First-principles data

amorphous GeS2, reaction S-S + H2O → S-OH + H-S of one molecule with one S-S bond, at one 2.05 Å bond picked for a low product, with the attacked S bonded to 2 S, and the leaving S to 1 S and 1 Ge at an angle of 98° to the bond, with the molecule beside it, before it reacts / r2SCAN+rVV10 (remark: a learned potential made the glass) / net atomic charge on the attacked S (Bader) 0.02 e / QTAIM charge of the leaving S atom -0.34 e / net atomic charge of the molecule's O from Bader analysis -1.26 e / Bader charge q(H) of the transferred atom 0.62 e